First-principles data

Crystal & Space group & Case & Theory & Remark & Result & experiment \\
\hline
wurtzite HgS & P63mc & -2.4% uniaxial strain along [11-20] & DFT (PBE) & - & cell length a 4.259 Å; length of lattice vector c 6.965 Å; calculated density 7.195 g/cc; average nearest-neighbor distance ⟨dNN⟩ 2.591 Å; shortest S–neighbor distance in the first coordination shell 2.591 Å; maximum first-shell S–neighbour separation r_max 2.602 Å & unstrained HgS (red, hexagonal, P3121): density = 8.17 g/cm³ (298 K) \\
ZrMoN2 & P-6m2 & - & DFT (PBE) & - & ΔHf -0.91 eV atom⁻¹ & - \\
PbSe (lead selenide) & - & free-standing 2D crystal & PET-OMat-S (machine-learned potential) & - & wavenumber of the lowest-lying optical phonon at the Brillouin zone centre (negative if imaginary) 30.06 1/cm & - \\
AuCu3In2 & P-6m2 & - & MACE-MPA-0 (machine-learned potential) & - & cell volume per atom 17.0 Å3/atom & - \\
GeHf5N8 & Pm & - & DFT (PBE) & without LO-TO splitting & highest Γ-point phonon frequency 852 1/cm & - \\
GeSi3C4 & Pmm2 & under an applied pressure of 2 GPa & r2SCAN+rVV10 & - & cell volume per atom 11.1 Å3/atom & - \\
MgGaAlO4 & Imma & under biaxial strain of -1% in the (001) plane & DFT (PBE) & - & elastic strain energy 1.536 meV per atom; ⟨σ∥⟩ (tension positive) -2.255 GPa & - \\
Pb3Zr2Se7 & I4/mmm & - & PET-OMat-S (machine-learned potential) & - & ΔHf -0.70 eV atom⁻¹ & - \\
MnCoPd3Ni3 & P-4m2 & - & PW91 & - & mean density of states in a window of roughly ±0.2 eV centred on EF 1.096 states/eV per atom; spin polarization ratio near the Fermi energy -66.42 %; maximum site-projected spin moment 3.707 Bohr magnetons & - \\
InGaN2 & P3m1 & under biaxial strain of +3% in the (11-20) plane & DFT (PBEsol) & - & (11-20) out-of-plane strain -2.054 % & - \\
Al4P3As & Cm & +2.4% biaxial strain in the (001) plane & DFT (PBE) & - & wavenumber of the lowest-lying optical phonon at the Brillouin zone centre (negative if imaginary) 96.97 1/cm; mean clamped-ion dielectric constant 8.603; long-wavelength refractive index n∞ averaged over polarisation directions 2.933 & - \\
LiInO2 & I41/amd & -1.5% biaxial strain in the (001) plane & MACE-MPA-0+D3(BJ) (machine-learned potential) & - & elastic strain energy 4.082 meV per atom; ⟨σ∥⟩ (tension positive) -4.112 GPa & - \\